First-principles data

low-density amorphous InGaZnO4 (5.24 g/cm³), O atom (neighbours Zn at 1.94 Å (which has 4 O), Ga at 1.95 Å (5 O), Zn at 2.04 Å (4 O), In at 2.17 Å (5 O)), pristine structure from quench run 2, 1 eV line broadening, absolute energy scale set by the measured peak of ZnO
functional: r2SCAN with a full core hole
remark: not checked against measurements; a learned potential made the glass
σ_peak (O K-edge absorption, 1st of 2 peaks): 0.97 Mb
oxygen K-edge photoabsorption cross section at peak 2 of 2: 1.02 Mb